Calculated properties

| Crystal | Symmetry | Case | Functional | Remark | Isotropic part of the zinc-67 hyperfine coupling [MHz] | Axial hyperfine parameter b(⁶⁷Zn) (where A∥ = a + 2b) [MHz] |
|---|---|---|---|---|---|---|
| wurtzite zinc monoxide | P63mc, No. 186 | O-site As, charge 0, spin 1/2, about Cs symmetry, nucleus: Zn with 3 O at 1.96 to 1.98 Å and 1 As at 2.35 Å, 2.35 Å from the atom with the most spin | PBEsol on HSE06 geometries | the isotropic part lacks core polarization | 5.37 | 4.64 |
| monoclinic indium gallium zinc oxide (InGaZnO4) | P2/m, No. 10 | In monovacancy paired with Zn-site Al, Ga and Zn ordered in rows, charge -1, spin 1/2, on the In site with 6 O at a mean 2.19 Å, about Cs symmetry, nucleus: Zn with 5 O at 1.96 to 2.22 Å, 2.02 Å from the atom with the most spin | PBEsol on HSE06 geometries | the isotropic part lacks core polarization | -23.4 | 5.91 |